Simulation summary

SnGe (space group #156), In at the Sn position (In_Sn) (site 2 of 3), site fraction 1/12 / optB88-vdW / density of states within about 0.4 eV of the Fermi level 0.180 states/eV per atom
La₂AgCuSb₄ (space group #115), neutral Ag antisite on the Sb site (Ag_Sb) (site 2 of 3), 32-atom host supercell / PBE+D3 / density of states within about 0.4 eV of the Fermi level 0.263 states/eV per atom
MoSiC₂ (space group #156), B at the Si position (B_Si) (site 2 of 2), site fraction 1/8 / PBE / density of states within about 0.4 eV of the Fermi level 0.422 states/eV per atom
WP (space group I41md), neutral W vacancy, 36-atom cell / PBEsol / density of states within about 0.4 eV of the Fermi level 0.428 states/eV per atom
La₂Sb (space group #139) / PBEsol / density of states within about 0.4 eV of the Fermi level 1.149 states/eV per atom
Hf₃ZrN₄ (space group #221) / r2SCAN / density of states within about 0.4 eV of the Fermi level 0.305 states/eV per atom / shear modulus (Hill average) 165.9 GPa / Young's modulus (Hill average) 416.8 GPa / energy of mixing from HfN and ZrN in the Fm-3m structure 3.380 meV/atom / Poisson's ratio (Hill average) 0.256 / longitudinal speed of sound in a polycrystal 6.442 km/s
TiTaGeSi3 (space group C2) / TPSS / density of states within about 0.4 eV of the Fermi level 0.280 states/eV per atom
L12 NbRu₃ / PBE / density of states within about 0.4 eV of the Fermi level 1.114 states/eV per atom
CoRu₂Ni₂Si₁₀ (space group #44) / PBE / density of states within about 0.4 eV of the Fermi level 0.372 states/eV per atom / energy of mixing from Co3Ni2Si10 and Ru3Ni2Si10 in the Immm structure 3.376 meV/atom
MoTaTe4 (space group P-6m2), Sc substituting for Mo, 1 in 4 / vdW-DF-C09 (remark: doubtful: the cells may differ in a second way, such as a distortion that only some of them made, so their differences needn't come from the stated change) / density of states within about 0.4 eV of the Fermi level 0.711 states/eV per atom
Ag₆GaSn (space group #187) / optB86b-vdW / density of states within about 0.4 eV of the Fermi level 0.306 states/eV per atom
lanthanum hexaboride (LaB₆) (space group #221), neutral La vacancy defect (Vac_La), 28-atom host supercell / LDA / density of states within about 0.4 eV of the Fermi level 0.057 states/eV per atom
TaNbN₂ (space group #44), neutral Nb vacancy defect (Vac_Nb), 32-atom host supercell / LDA / density of states within about 0.4 eV of the Fermi level 0.227 states/eV per atom
HfZrTiN₃ (space group #156) / PBE / density of states within about 0.4 eV of the Fermi level 0.368 states/eV per atom
Hf₃InN₄ (space group #221) / WC / density of states within about 0.4 eV of the Fermi level 0.282 states/eV per atom
ZrMoSe₄ (space group #187) / PBE (remark: doubtful) / density of states within about 0.4 eV of the Fermi level 0.247 states/eV per atom